Simulation summary

crystal; space group; functional; mean atomic volume [Å³/atom]
rhombohedral Cd₇S₄Se₃; R3m; PBEsol+D3(BJ); 25
hexagonal Nb₂SSe₃; P6̄m2; GFN1-xTB (tight binding); 17